Computed values

Al₃P₂As [Pmm2] was studied in PBEsol, where its lowest optical phonon at the zone centre (negative if imaginary) equals 73.17 cm⁻¹, its mean electronic relative permittivity equals 8.692, its mean lattice thermal conductivity at 300 K equals 35.67 W/(m K), its mean lattice thermal conductivity at 300 K with a single isotope of each element equals 35.67 W/(m K) and its long-wavelength refractive index (mean over directions) equals 2.948.